- Hf3VGeBi in P4/nmm: r2SCAN+rVV10 net magnetic moment μ 0.00 μB/atom
- ThSn2 in Cmcm, (001) surface: GGA-PBE E_vac − EF 3.68 eV